DFT results

Within PBEsol, a single Ag adatom on bare C54-TiSi2(001) (including any reaction with the surface) (remark: the same calculation in r2SCAN+rVV10 missed its lab check; may include a change of the surface itself; it reacts with the surface, and a lower structure may well be missing; the thin slab distorts; the surface is metastable, as it has a lower form) is found to have a binding energy relative to the free atom (positive = bound) of 3.03 eV.
complex formation in water (C2H6O2 + [Ge(OH)6]²⁻ → [Ge(C2H4O2)(OH)4]²⁻ + 2 H2O) (ligand, in any protonation state: ethylene glycol) was studied in LC-ωPBE-D3(BJ)/SMD//B3LYP-D4 with no outer waters (remark: not checked against measurements, and ωB97M-V/SMD's mean absolute error on binding constants is 9.3 log units), where its decadic logarithm of Keq at 25 °C equals 4.1.
An O atom (bonded to 3 Ga; 3.03 Å from the defect) at an O vacancy (charge 0; the missing O was bonded to 3 Ga; nearest metals Ga at 1.5 Å, Ga at 1.6 Å, Ga at 2.2 Å, Ga at 3.1 Å and Zn at 3.5 Å) in a-Ga-Zn-O (cation ratio Ga:Zn = 5:1) was studied in r²SCAN (remark: not checked against measurements; a learned potential made the glass; with the core hole its sign may differ), where its O 1s BE shift (initial state only) vs. mean O BE of the defect-free film equals -0.39 eV and its defect-induced initial-state shift in the O 1s binding energy of the same atom equals -0.28 eV.
Within rev-vdW-DF2, a single Ta adatom on clean α-Al2O3(0001) (remark: the same calculation in r2SCAN+rVV10 missed its lab check on barriers; assumes that the spin changes freely along the path) is found to have an Ed (hopping, easiest direction) of 1.334 eV.
NF3 on Si0.5Ge0.5(100) where every dimer has OH on its Si atom and H on its Ge atom, these alternating sides along the row (coverage 0.82 per nm², reacted: split into NF2 (on Ge) and F (on Si), 1 F-N bond opened) was studied in HSE06-D3//r²SCAN+rVV10 (remark: not checked against measurements; one random arrangement of the alloy; other products may be lower), where its ΔE_ads, reactive, from the gas phase (exothermic < 0) equals -3.29 eV.
cation-codoped polar orthorhombic ZrO2 containing Sr (3.12% of cation sites) and Nb (6.25% of cation sites) (stress-free, one quasi-random Zr29Nb2SrO64 cell, single domain, axis 1 the long one and 3 along the polarization as counted from fluorite) was studied in LDA (remark: not checked against measurements), where its elastic modulus C11 equals 384 GPa, its elastic modulus C22 equals 379 GPa, its elastic modulus C33 equals 354 GPa, its elastic modulus C23 equals 129 GPa, its elastic modulus C13 equals 123 GPa and its elastic modulus C12 equals 160 GPa.
Within HSE06, vanadium (V, which isn't a vacancy) on Ti's site in tetragonal SrTiO3 in I4/mcm (charge -1, spin 1, about C1 symmetry, nucleus: V with 6 O at 1.96 to 2.03 Å, part of the defect and with the most spin) (remark: transition-metal guests' couplings missed their lab check; some of the distortion may be the host's own; the orbital term is left out, and may be large) is found to have an A_iso(⁵¹V) of -125 MHz and a ⁵¹V anisotropic hyperfine coupling constant b (A∥ = A_iso + 2b) of 49.5 MHz.
B_N in c-BN (net spin 1 μB at charge +1 and 2 μB at charge 0) was studied in r²SCAN (remark: the spin is unsure; from an extrapolated curve; such barriers missed their lab check, and real ones can be far lower), where its classical electron-capture energy barrier from the crossing of the configuration-coordinate curves, initial charge +1 equals 2.00 eV and its classical h⁺ capture barrier (CCD curve crossing, q_initial = 0) equals 0.02 eV.
Within PBEsol (partly with r²SCAN force constants) + T-matrix and Boltzmann transport, Hf on Si's site in beta-Si3N4 in P63/m (charge -2, no free-carrier scattering, 1e20 defects/cm³) (remark: the same calculation in r2SCAN missed its lab check on dopants that give free carriers; the defect's scattering is probably a little low; this method makes the pure crystal's conductivity far too high) is found to have a 300 K lattice thermal conductivity k⊥c of 33.2 W/(m K) and a κph(300 K) along c of 56.1 W/(m K).
Within HSE06, oxygen interstitial close to the amorphous Al2O3/amorphous In3GaZn2O8 interface (2.8 Å into the amorphous In3GaZn2O8 from interface 1, bonded to 1 In + 1 O + 1 Zn at charge +2, bonded to 1 Al + 2 In + 1 Zn at charge -2) (remark: one site in one model) is found to have a total spin magnetisation in charge state +2 of 0.00 μB, a shortest bond length of the O atom, to O, charge state +2 of 1.385 Å and an IAO charge of the O atom, charge state +2 of -0.51 e.
Within r²SCAN+rVV10, a shorted capacitor of wurtzite GaN (0001) between NiO2-ended LaNiO3(001) electrodes (8 cation planes thick, cubic perovskite LaNiO3 strained to fit the film, single domain, at the interface that the polarization points away from) (remark: not checked against measurements; an electrode reconstructed; an interface reacted) is found to have a surface density of contacts between the film's N and the electrode's La of 9.1 per nm², a minimum N(film)–La(electrode) interatomic distance d_min of 2.63 Å, a mean contact distance between the film's nitrogen and the electrode's lanthanum atoms of 2.90 Å, a surface density of contacts between the film's Ga and the electrode's Ni of 4.6 per nm², a minimum Ga(film)–Ni(electrode) interatomic distance d_min of 2.87 Å and a mean contact distance between the film's gallium and the electrode's nickel atoms of 2.87 Å.
Within PBEsol, adsorbed In cluster of size n = 2 on Ag(111) (lowest form found, unreacted with the surface) (remark: the same calculation in r2SCAN+rVV10 missed its lab check) is found to have an Eb/n relative to isolated adatoms (positive = attractive) of 0.10 eV, an E_detach (one atom to an isolated adatom) of 0.20 eV and an Eb = (E_slab + n E_atom − E_cluster/slab)/n of 2.61 eV.